First-principles data

- HfTiO4 (space group P2_12_12), vanadium-for-Ti substitution, site fraction 1/4: DFT-PBE (remark: doubtful) total spin magnetic moment of the cell 1 Bohr magnetons, maximum atom-resolved spin moment 0.937 Bohr magnetons
- K3TaNb2O9 (space group P4mm), neutral missing K atom (VK) (site 1 of 3), 30 atoms/cell: DFT-PBEsol (remark: doubtful) total spin magnetic moment of the cell 0.387 Bohr magnetons, maximum atom-resolved spin moment 0.025 Bohr magnetons
- W3MoSSe7 (space group P3m1), neutral Se-on-W antisite defect (SeW) (site 1 of 3), 36 atoms/cell: rev-vdW-DF2 (remark: doubtful) total spin magnetic moment of the cell 0.106 Bohr magnetons, maximum atom-resolved spin moment 0.030 Bohr magnetons
- RbPb2I5 (space group I4/mcm), Se-for-I substitution (SeI) (4-fold site), doped with 5% selenium: DFT-PBEsol total spin magnetic moment of the cell 1 Bohr magnetons, maximum atom-resolved spin moment 0.420 Bohr magnetons
- CdZn4Se5 (space group Cm), P-for-Se substitution (PSe) (site 5 of 5), site fraction 1/15: DFT-r2SCAN (remark: doubtful: the moment doesn't fit the electron count, so bands are partly filled on this k-mesh) total spin magnetic moment of the cell 0.558 Bohr magnetons, maximum atom-resolved spin moment 0.123 Bohr magnetons
- Sc2YGaN4 (space group Pmmm), neutral missing Sc atom (VSc), 32 atoms/cell: DFT-PBEsol (remark: doubtful: the moment doesn't fit the electron count, so bands are partly filled on this k-mesh) total spin magnetic moment of the cell 0.887 Bohr magnetons, maximum atom-resolved spin moment 0.109 Bohr magnetons
- Al2PAs (space group R3m), neutral missing Al atom (VAl) (next to 1 As and 3 P), 28 atoms/cell: PBE+D3 (remark: doubtful: the moment doesn't fit the electron count, so bands are partly filled on this k-mesh) total spin magnetic moment of the cell 2.844 Bohr magnetons, maximum atom-resolved spin moment 0.573 Bohr magnetons
- In2Ga2SSe3 (space group P3m1), Pb-for-In substitution (PbIn) (next to 1 Ga and 3 S), doped with 12.5% lead: HSE03 (remark: doubtful) total spin magnetic moment of the cell 0.500 Bohr magnetons, maximum atom-resolved spin moment 0.077 Bohr magnetons